Simulation summary

We ran r2SCAN+U on BaNi(TeO3)2 (space group P-3) and found that its density is 4.57 g/cm³ and its energy above competing phases is 272 meV/atom.

We ran PBE on LaBO₃ (space group R-3c) and found that its density is 4.62 g/cm³, its energy above competing phases is 35 meV/atom and its cohesive energy is 7.02 eV/atom. In the lab, LaBO3 (high-temperature monoclinic, P21/m) shows a density of 5.12 g/cm³ (X-ray density).

We ran r2SCAN on CdPt₃O₆ (space group Cmmm) and found that its density is 11.23 g/cm³, its energy above competing phases is -75 meV/atom and its cohesive energy is 4.35 eV/atom.

We ran PBE on BaCu₂Si₂ (space group I4/mmm) and found that its density is 5.59 g/cm³, its energy above competing phases is 58 meV/atom, its cohesive energy is 3.87 eV/atom and its states at Fermi level is 0.42 per eV per atom.

We ran r2SCAN on Ni₃V₃S₈ (space group Cm) and found that its density is 4.42 g/cm³, its energy above competing phases is 31 meV/atom, its cohesive energy is 4.55 eV/atom and its states at Fermi level is 0.23 per eV per atom.

When KIrS₂ (space group R-3m) is calculated with r2SCAN, the density is 6.12 g/cm³ and the energy above competing phases is -47 meV/atom.

We ran r2SCAN on NaBC5 (space group Pm) and found that its density is 2.03 g/cm³, its energy above competing phases is -63 meV/atom and its cohesive energy is 6.59 eV/atom.

When Cs₆AuBiF₂ (space group Fm-3m) is calculated with r2SCAN, the density is 5.02 g/cm³, the energy above competing phases is 11 meV/atom and the cohesive energy is 2.57 eV/atom.

When LuMnNi₃Rh (space group R3m) is calculated with r2SCAN, the density is 10.04 g/cm³, the energy above competing phases is 72 meV/atom, the cohesive energy is 4.90 eV/atom and the states at Fermi level is 0.61 per eV per atom.

When LiCrO(SO₄) (space group C2/c) is calculated with r2SCAN+U, the density is 3.27 g/cm³.

When KSbS₂ (space group C2/c) is calculated with r2SCAN+rVV10, the density is 3.26 g/cm³, the energy above competing phases is -24 meV/atom and the cohesive energy is 3.34 eV/atom. When it is measured, the density is 3.26 g/cm³ (monoclinic, X-ray density).

We ran r2SCAN+rVV10 on Li₆OF₄ (space group R-3m) and found that its density is 2.27 g/cm³ and its cohesive energy is 4.30 eV/atom.

When MgZrF6 (space group R-3) is calculated with r2SCAN+rVV10, the density is 3.49 g/cm³ and the cohesive energy is 5.63 eV/atom.

We ran PBE on Cs₅GdO₄ (space group C2) and found that its density is 4.94 g/cm³, its energy above competing phases is 12 meV/atom and its cohesive energy is 3.58 eV/atom.

We ran r2SCAN on TiFe₆Ga₆ (space group P6/mmm) and found that its density is 7.47 g/cm³, its energy above competing phases is 9 meV/atom, its cohesive energy is 4.03 eV/atom and its states at Fermi level is 0.39 per eV per atom.

When double perovskite Ba₂DySbO₆ is calculated with PBE, the density is 7.06 g/cm³ and the energy above competing phases is -97 meV/atom. In experiments on it, the density is 7.259 g/cm³ (cubic).

When K₂NiO₂ (space group I4/mmm) is calculated with PBE, the density is 2.71 g/cm³, the energy above competing phases is -32 meV/atom and the cohesive energy is 3.72 eV/atom.

We ran r2SCAN on MnCr₄VS₈ (space group C2/m) and found that its density is 3.95 g/cm³, its energy above competing phases is 19 meV/atom and its cohesive energy is 4.36 eV/atom.

When Rb2FeTiO4 (space group I-4) is calculated with r2SCAN+U, the density is 4.11 g/cm³.

When LiSr₂ReO₆ (space group P2₁/c) is calculated with r2SCAN, the density is 6.31 g/cm³ and the cohesive energy is 5.55 eV/atom.

When CsHg₂Br₅ (space group P2₁/m) is calculated with r2SCAN+rVV10, the density is 5.75 g/cm³, the energy above competing phases is -2 meV/atom and the cohesive energy is 2.16 eV/atom.

We ran r2SCAN on Pb₂CuF₆ (space group Cmce) and found that its density is 7.98 g/cm³, its energy above competing phases is -12 meV/atom and its cohesive energy is 3.97 eV/atom.

When Cs2ZnOs(CN)6 (space group Fm-3m) is calculated with r2SCAN+rVV10, the density is 3.81 g/cm³, the energy above competing phases is -29 meV/atom and the cohesive energy is 5.69 eV/atom.

When BaMn(TeO₃)₂ (space group R-3) is calculated with r2SCAN+U, the density is 5.32 g/cm³ and the energy above competing phases is 253 meV/atom.